Simulation summary

Calculations on a slab model of the orthorhombic Pca21 ZrO2 (001) surface (free-standing, 6 cation layers) (polar axis along c, under +3% biaxial strain, 1 OH⁻ adsorbed on the positive surface and 1 H⁺ on the negative surface per 28 Å² cell) with r2SCAN+rVV10 (remark: not checked against measurements; includes the effect of the field from its faces' net charge) yield an excess energy per surface area (mean of both faces, relative to the equally strained crystal and free H2O at 0 K) of 1.369 J/m² and an energy relative to the bulk monoclinic (P21/c) phase without strain and free H2O at 0 K of 514.8 meV per cation.
With r2SCAN on r2SCAN+rVV10 geometries, we obtain for a free-standing (101) film of 2 cation layers cut from tetragonal (P42/nmc) HfO2 (indexed on a 3.6 × 3.6 × 5.2 Å cell, in-plane lattice relaxed, with areas as cut, bare) (remark: not checked against measurements; the film left that phase as it relaxed, and what it became depends on the search) an excess energy per surface area (mean of both faces, relative to the crystal) of 0.880 J/m², an energy relative to the bulk monoclinic (P21/c) phase of 761.3 meV per cation and a magnitude of the difference between its faces' vacuum levels of 0.00 eV.